Simulation summary

formula	case	theory	remark	result
freestanding (111)-oriented monoclinic HfO₂ (P21/c) thin film with a thickness of 4 cation layers	unpassivated	r2SCAN+rVV10	not checked against measurements	surface stress along the cell's 7.26 Å edge (positive if tensile) 4.92 N/m; surface stress perpendicular to the cell's 7.26 Å edge (positive if tensile) 2.25 N/m; magnitude of the shear surface stress along the cell's 7.26 Å edge 1.40 N/m
a-SiO₂ (4.1 Si-CH₃/nm²)	surface C atom (bonded to 2 H, and to 2 O of the adsorbate; 0.7 Å below the adsorbate-free surface's top heavy atom) beside reacted O3 (split into CH3O (with CH3 from the slab, with no bond to the surface) and O2 (on C and Si)), adsorbate coverage of 0.69 per nm²	r2SCAN+rVV10	one small patch, and a learned potential made the glass; other products may be lower	shortest bond length C-H 1.09 Å; longest bond length C-H 1.10 Å; shortest bond length C-O (to the adsorbate) 1.37 Å; longest bond length C-O (to the adsorbate) 1.44 Å
a-InGaZnO₄ (low density, 5.24 g/cc)	O atom (bonded to 1 In, 1 Ga and 1 Zn; 3.02 Å from the defect) at an O vacancy (charge +2; the missing O was bonded to 2 In and 1 Ga; nearest metals In at 2.4 Å, Ga at 2.5 Å, In at 2.6 Å, Ga at 3.2 Å and In at 3.4 Å)	HSE06 on r2SCAN geometries	such values missed their lab check; a learned potential made the glass	quadrupole coupling C_Q of ¹⁷O 5.58 MHz
Si(100)-2×1 surface saturated with H–Si–Si–OH dimers, all oriented the same way within a row	surface Si atom (bonded to O and 2 Si, and to O of the adsorbate; 1.5 Å below the adsorbate-free surface's top heavy atom) beside reacted N2O (split into N2 (with no bond to the surface) and O (on Si)), adsorbate coverage of 0.85 per nm²	r2SCAN ΔSCF on r2SCAN+rVV10 geometries	other products may be lower	core-level Si 2p3/2 binding energy (from the vacuum level of the adsorbate-free surface, calibrated to one measured line) 105.28 eV; core-level Si 2p3/2 binding-energy shift (relative to the substrate's own line) 1.71 eV; initial-state part of the Si 2p3/2 shift (relative to the substrate's own line) 0.91 eV; final-state (screening) part of the Si 2p3/2 shift (relative to the substrate's own line) 0.80 eV
amorphous 1:4:1 indium-gallium-zinc oxide	Ga atom (bonded to 4 O; 3.35 Å from the defect) at an O vacancy holding two H (charge 0; as two H on metals; the missing O was bonded to 1 In and 2 Ga; nearest metals Ga at 2.1 Å, Ga at 2.4 Å, In at 2.5 Å, Ga at 2.9 Å and Ga at 3.3 Å)	LAK on r2SCAN geometries	such values missed their lab check; a learned potential made the glass; the sign means little, as η is near 1	quadrupole coupling C_Q of ⁷¹Ga -18.0 MHz
Cu guest atoms at the symmetric (112̄2)[11̄00] tilt boundary of hcp Ru	substitutional (Ru replaced), solute loading 4.23 atoms per nm²	PBEsol + Landauer transport	the same calculation in r2SCAN missed its lab check on pure metals' clean boundaries; may not be converged	specific resistance added to the clean boundary's 0.194 fΩ m²; specific resistance 0.587 fΩ m²; mean electron reflection probability 49.5 %; Landauer conductance per area 0.8429 ×10¹⁵ S/m²
BH₂ adsorbed on F-precovered Mo(110) with 10.7 F atoms per nm²	cell cross-section 1.12 nm^2	rev-vdW-DF2	the layer rearranges into a higher form than its reference, and a lower one may exist; the layer has a lower arrangement that the search missed	shortest bond from adsorbate B to surface Mo 2.14 Å; shortest bond from adsorbate H to surface Mo 2.03 Å; longest B-H bond length within the adsorbate 1.26 Å